crystal	system	method	remark	Arrhenius activation energy Ea with the adsorbed state as initial state, T = 250 °C [eV]	base-10 logarithm of the unimolecular rate constant from the adsorbed state in s⁻¹ at 250 °C	log10 of the reverse rate constant in s⁻¹ at 250 °C	base-10 logarithm of the reactive sticking coefficient, 250 °C
amorphous HfO2 surface bearing 6.7 OH groups per nm²	reaction [C8H17S]* + HfCp(NMe2)3 → NMe2* + [C8H17S]Hf(C5H5)(NMe2)2 (HfCp(NMe2)3 = (cyclopentadienyl)tris(dimethylamido)hafnium) at a full inhibitor layer of 1-octanethiol (bound by OctSH + OH* → C8H17S* + H2O; 4.2 per nm²), less one molecule per cell,, 1.19 nm² slab cell, gas phase at 10 Pa	transition-state theory on HSE06-D3(BJ)//r²SCAN+rVV10	not checked against measurements; from a constrained structure, not a true saddle; one patch of a glass that a learned potential made; with estimated vibrations	1.31	-4.6	3.7	-16.4